Simulation summary

Task: estimate the HSE06 on r2SCAN geometries result for the O atom (of those within 4 Å) whose 1s level changes most at an O vacancy holding one H (charge +1) in amorphous In-Ga-Zn oxide (In:Ga:Zn = 1:1:2) (remark: such values missed their lab check; a learned potential made the glass; some sites include a lasting rearrangement of the glass).
Answer: average absolute ¹⁷O quadrupole coupling constant C_Q for 17 sites 3.81 MHz, unsigned ¹⁷O QCC (C_Q), min. over 17 sites 1.79 MHz, 17-site maximum of the magnitude of C_Q = eQV_zz/h for O-17 6.17 MHz and 1σ scatter of absolute ¹⁷O C_Q values over 17 sites 1.41 MHz

Q: What does B2GP-PLYP-D3(BJ)//ωB97X-D3(BJ) give for the reaction ZnFI(g) → ZnF(g) + I(g) (remark: not checked against measurements)?
A: The D_0 is 3.21 eV.

Task: estimate the ωB97M-V without VV10//ωB97X-D3(BJ) result for gaseous GeMe2(SiH3) (name: dimethyl(silyl)germanium).
Answer: permanent electric dipole moment 0.97 D

Q: What does PBEsol give for wurtzite-type AlN with lutetium substituted on 8.33% of the cation sites ((0001) film, +1% epitaxial strain, one Al$_{44}$Lu$_{4}$N$_{48}$ SQS supercell, single-domain state) (remark: the same calculation in r2SCAN+rVV10 missed its lab check)?
A: The out-of-plane d$_{33}$,f of a substrate-clamped film is 7.27 pm/V.

Task: estimate the LAK + Boltzmann transport result for Si-terminated fluorite NiSi2(111) under a graphene monolayer (cleavage plane chosen to leave the surface layer 0.78 Å above the adjacent (Ni) layer, 151 Å² in-plane cell) (remark: the same calculation in r2SCAN missed its lab check on pure metals).
Answer: complement of the specularity parameter, 1 - p (0 for specular scattering) 0.510 and dρ/d(1/t) per surface in the thick-film limit 15.99 μΩ cm nm

Q: What does PBEsol give for antipolar orthorhombic (Pbca) Hf0.5Zr0.5O2 with Ge on 6.25% of the cation sites (clamped to the polar phase's (111) plane at 0% biaxial strain, in its own lowest orientation, one quasi-random Hf15Zr15Ge2O64 cell) (remark: not checked against measurements)?
A: The computed E$_{g}$ (counting any defect levels) is 3.32 eV.

Q: What does r2SCAN+rVV10 give for Rh 3-atom cluster supported on TiN(111) with a complete F layer occupying the next layer of N sites (lowest-energy configuration found, surface reaction allowed) (remark: it reacts with the surface, and a lower structure may well be missing; an idealized termination)?
A: The shortest Rh-Rh bond length in the cluster is 2.67 Å, the d$_{min}$(F_surf) is 2.21 Å, the total Bader charge of the cluster is -1.37 e, the μ$_{spin}$(cluster), Hirshfeld is 0.0 μB and the adhesion energy relative to the free cluster frozen in its supported geometry (positive = bound) is 6.09 eV.

Task: estimate the rev-vdW-DF2 result for the Ni(NO)* → Ni* + NO* step on silicon-terminated NiSi$_{2}$(111).
Answer: Ni-N bond length in the transition state (breaking bond) 2.65 Å, modulus of the imaginary harmonic frequency of the transition structure on a rigid slab 102 1/cm, q$_{ads}$(TS), net Bader charge -1.83 e and ΔE$_{ZPE}$‡ for the forward reaction -0.04 eV

Task: estimate the r2SCAN-D4//ωB97X-D3(BJ) result for the reaction InH(NH$_{2}$)(g) → In(NH$_{2}$)(g) + H(g) (remark: not checked against measurements).
Answer: D_0 1.18 eV

Q: What does PBEsol give for the pure edge ⟨100⟩ dislocation in Ta (No. 229) (slip vector ⟨100⟩ on (011), line sense along ⟨011⟩, dipole configuration with 23 Å between the two cores) (remark: not checked against measurements)?
A: The dislocation core energy per unit length (core radius r$_{c}$ = b) is 0.635 eV/Å, the dislocation line energy (core + elastic) is 1.537 eV/Å, the pre-logarithmic factor of the dislocation elastic energy is 0.551 eV/Å and the dislocation excess volume per unit length is 2.4 Å³/Å.

Q: What does PBE0-D3(BJ) give for the gas-phase reaction In(NEtMe)3 + H2S → In(NEtMe)2(SH) + HNEtMe (remark: not checked against measurements)?
A: The heat of reaction at 298 K (ΔH, negative if exothermic) is -89.8 kJ/mol and the entropy of reaction at 298 K and 1 bar is 43 J/(mol K).

Q: What does r2SCAN give for 4H-SiC (P63mc) with Ge on 2.08% of the C sites (1.0×10²¹ cm⁻³) (periodic array of neutral dopants, site beside 4 Si (quasi-cubic), at the undoped r2SCAN lattice, site symmetry 3m, no spin-orbit coupling) (remark: not checked against measurements; another form is close in energy, and other methods may prefer it)?
A: The ΔE of the lowest split CBM level (doped minus undoped) is -0.075 eV, the Bloch spectral weight of the lowest-lying level of the split CB edge is 17 %, the conduction band edge shift ΔE$_{c}$ on doping (second-lowest split level) is -0.021 eV, the spectral weight of the second-lowest sublevel of the split CBM is 54 %, the doping-induced shift of the third-lowest sublevel of the split conduction band edge is 0.083 eV and the spectral weight of the third-lowest level into which the conduction band edge splits is 15 %.